Simulation summary

At the HSE level, a lead-for-zinc substitution in zinc-blende ZnSe (overall spin moment 0 μB when the defect charge is +2, 1 μB when it is +1) shows a mass-weighted displacement ΔQ between the charge states (+2/+1) of 2.63 amu^½ Å and a largest displacement of an atom between the charge states (+2/+1) of 0.12 Å. At the r²SCAN level, a rhodium-for-gallium substitution in cubic gallium(III) phosphide (overall spin moment 1 μB when the defect charge is +1, 0 μB when it is 0) (remark: the spin is unsure) shows a mass-weighted displacement ΔQ between the charge states (+1/0) of 3.85 amu^½ Å and a largest displacement of an atom between the charge states (+1/0) of 0.20 Å. At the DD-r2SCAN level, Zr on Cd's site in zinc-blende CdTe (F-43m) (net spin 0 μB at charge +2 and 1 μB at charge +1) shows a mass-weighted displacement ΔQ between the charge states (+2/+1) of 3.05 amu^½ Å and a largest displacement of an atom between the charge states (+2/+1) of 0.07 Å. According to DD-r2SCAN, Fe on Al's site in wurtzite AlN (P63mc) (net spin 5 μB at charge 0 and 4 μB at charge -1) has a mass-weighted displacement ΔQ between the charge states (0/-1) of 0.81 amu^½ Å and a largest displacement of an atom between the charge states (0/-1) of 0.11 Å. At the HSE level, a complex of a lutetium-for-hafnium substitution and a lutetium-for-hafnium substitution in monoclinic hafnium dioxide (#14) (spin state with total moment 0 μB for defect charge 0 and 1 μB for defect charge -1, metastable form of the defect at charge -1) (remark: one charge is never the lowest (negative U)) shows a mass-weighted displacement ΔQ between the charge states (0/-1) of 7.69 amu^½ Å and a largest displacement of an atom between the charge states (0/-1) of 1.52 Å. At the r²SCAN level, a complex of a magnesium-for-silicon substitution and a boron-for-carbon substitution in 4H-silicon carbide (Si at the h site, C at the k site, total moment 2 μB for q = +1 and 1 μB for q = 0, metastable geometry for q = +1) (remark: one charge is never the lowest (negative U)) shows a mass-weighted displacement ΔQ between the charge states (+1/0) of 0.58 amu^½ Å and a largest displacement of an atom between the charge states (+1/0) of 0.04 Å. At the HSE level, In on the Si site near the a-SiO2/a-InGaZnO4 heterointerface (interface model 2) (layer: amorphous SiO2, distance from interface 1: 3.0 Å, bonded atoms: 4 O) (remark: one site in one model; a metastable level; involves a charge at which the stack's own anions bond to each other; this method missed its lab check; includes rebonding) shows a mass-weighted displacement ΔQ between the charge states (+1/0) of 8.1 amu^½ Å. According to DD-r2SCAN, an iridium-for-zirconium substitution in monoclinic zirconium oxide (overall spin moment 1 μB when the defect charge is -2, 0 μB when it is -3) (remark: one charge is never the lowest (negative U)) has a mass-weighted displacement ΔQ between the charge states (-2/-3) of 2.63 amu^½ Å and a largest displacement of an atom between the charge states (-2/-3) of 0.14 Å. According to DD-r2SCAN, Bi on Y's site in cubic Y2O3 (Ia-3) (on the Y site with 6 O neighbours at a mean 2.28 Å, net spin 0 μB at charge -2 and 1 μB at charge -3, in a metastable form at charge -3) (remark: one charge is never the lowest (negative U)) has a mass-weighted displacement ΔQ between the charge states (-2/-3) of 5.13 amu^½ Å and a largest displacement of an atom between the charge states (-2/-3) of 0.42 Å. According to HSE, near-interfacial oxygen vacancy in the Al2O3/Ge(001) system (depth 0.6 Å in the amorphous Al2O3 from interface 2, the bottom (001) face of Ge against Al2O3, site with 1 Al + 2 Ge neighbours) (remark: one site in one model; one charge is only metastable; includes a wider rearrangement of the stack; not converged with the cell's size; this method missed its lab check; includes rebonding) has a mass-weighted displacement ΔQ between the charge states (0/-2) of 17.1 amu^½ Å. At the DD-r2SCAN level, a nitrogen-for-oxygen substitution in hafnium orthosilicate (#141) (spin state with total moment 2 μB for defect charge +3 and 1 μB for defect charge +2, metastable form of the defect at charge +2) (remark: one charge is never the lowest (negative U); the same atoms are lower as another defect; the spin is unsure) shows a mass-weighted displacement ΔQ between the charge states (+3/+2) of 4.02 amu^½ Å and a largest displacement of an atom between the charge states (+3/+2) of 0.60 Å. At the HISS level, hydrogen at an interstitial site in zinc-blende boron arsenide (spin state with total moment 1 μB for defect charge 0 and 0 μB for defect charge -1, metastable form of the defect at charge 0) shows a mass-weighted displacement ΔQ between the charge states (0/-1) of 1.99 amu^½ Å and a largest displacement of an atom between the charge states (0/-1) of 0.45 Å. At the HSE level, a complex of a hafnium-for-silicon substitution and a carbon-for-silicon substitution in beta-silicon nitride (overall spin moment 0 μB when the defect charge is -2, 1 μB when it is -3) (remark: it has rearranged away from the named sites) shows a mass-weighted displacement ΔQ between the charge states (-2/-3) of 1.26 amu^½ Å and a largest displacement of an atom between the charge states (-2/-3) of 0.14 Å. According to HISS, an aluminum vacancy in zinc-blende aluminum arsenide (#216) (overall spin moment 3 μB when the defect charge is 0, 2 μB when it is -1) (remark: the spin is unsure) has a mass-weighted displacement ΔQ between the charge states (0/-1) of 3.90 amu^½ Å and a largest displacement of an atom between the charge states (0/-1) of 0.22 Å. According to HISS, a cadmium-for-gallium substitution in monoclinic gallia (Ga site with 6 O ligands, mean bond length 2.00 Å, net spin moment 1 μB when the charge is 0 and 0 μB when it is -1) has a mass-weighted displacement ΔQ between the charge states (0/-1) of 2.72 amu^½ Å and a largest displacement of an atom between the charge states (0/-1) of 0.20 Å. At the r²SCAN level, a nickel-for-aluminum substitution in rhombohedral lanthanum aluminum oxide (overall spin moment 0 μB when the defect charge is +1, 1 μB when it is 0) shows a mass-weighted displacement ΔQ between the charge states (+1/0) of 1.96 amu^½ Å and a largest displacement of an atom between the charge states (+1/0) of 0.14 Å.